Calculated properties

Calculations on ordered Mg0.25Cd0.25Zn0.5Te (#160) with r²SCAN yield a lattice parameter a of 4.455 Å, a cell parameter along the c axis of 43.98 Å, a crystal density of 5.126 g/cm3 and a mean NN distance of 2.693 Å.
Calculations on Mn2B2Si (#65) (under biaxial strain of -1.6% in the (001) plane) with r²SCAN yield a lattice parameter a of 2.848 Å, a unit-cell edge length b of 10.47 Å, a cell parameter along the c axis of 2.739 Å, a crystal density of 6.491 g/cm3, a mean NN distance of 1.958 Å and a smallest first-neighbour distance of silicon of 2.151 Å.
With r²SCAN, we obtain for CaAg4P2 (#65) (at 2.5 GPa) a lattice parameter a of 4.100 Å, a unit-cell edge length b of 14.96 Å, a cell parameter along the c axis of 4.082 Å, a crystal density of 7.077 g/cm3, a mean NN distance of 2.557 Å and a smallest first-neighbour distance of silver of 2.591 Å.
Calculations on IrPtSn4 (#123) (under biaxial strain of -1.6% in the (001) plane) with r²SCAN yield a lattice parameter a of 4.465 Å, a cell parameter along the c axis of 6.526 Å, a crystal density of 11.00 g/cm3, a mean NN distance of 2.754 Å, a smallest first-neighbour distance of iridium of 2.748 Å and a longest Ir bond length in the first coordination shell of 2.748 Å.
Calculations on PuCl3 (plutonium trichloride) (#176) (under biaxial strain of +3% in the (0001) plane) with PBEsol yield a lattice parameter a of 7.506 Å, a cell parameter along the c axis of 4.049 Å, a crystal density of 5.890 g/cm3, a mean NN distance of 2.817 Å, a smallest first-neighbour distance of plutonium of 2.817 Å and a longest Pu bond length in the first coordination shell of 2.961 Å. Experimentally, unstrained PuCl3 (Y(OH)3 type, P63/m) has a = 7.395, c = 4.246 Å. Experimentally, unstrained PuCl3 (hexagonal, P63/m) has a density of 5.708 g/cm³.
With r²SCAN, we obtain for LaCoSi3 (Fmm2) a lattice parameter a of 5.891 Å, a unit-cell edge length b of 5.893 Å, a cell parameter along the c axis of 9.646 Å, a crystal density of 5.596 g/cm3, a mean NN distance of 2.439 Å and a Co–neighbour distance averaged over the 5 closest atoms of 2.291 Å.
With r²SCAN, we obtain for Hf2CrN3 (#71) (under biaxial strain of -0.75% in the (001) plane) a lattice parameter a of 3.102 Å, a unit-cell edge length b of 4.446 Å, a cell parameter along the c axis of 9.413 Å, a crystal density of 11.54 g/cm3, a mean NN distance of 2.168 Å and a smallest first-neighbour distance of chromium of 2.171 Å.
Calculations on ZrTi2Pt3Si3 (#156) (under biaxial strain of +1% in the (0001) plane) with r²SCAN yield a lattice parameter a of 4.243 Å, a cell parameter along the c axis of 10.26 Å, a crystal density of 8.888 g/cm3, a mean NN distance of 2.535 Å, a smallest first-neighbour distance of zirconium of 2.627 Å and a longest Zr bond length in the first coordination shell of 2.662 Å.